When a P atom (bonded to 3 H, and to Co of the surface) of intact adsorbed PH3 on adsorbate-free (111) surface of CoSi2 with Si/Co/Si as its top three atomic layers (0.91 nm⁻² coverage) is calculated with r2SCAN ΔSCF on r2SCAN+rVV10 geometries (remark: not checked against measurements), the XPS chemical shift of P 2p3/2 vs. P bonded to 3 H in PH3(g) (adsorbate-free surface work function added) is -1.01 eV, the initial-state P 2p3/2 CLS vs P bonded to 3 H in PH3(g), after adding Φ of the adsorbate-free surface is 2.29 eV and the screening contribution to the P 2p3/2 binding energy shift with respect to P bound to 3 H in gaseous PH3, with the work function of the adsorbate-free surface added is -3.30 eV.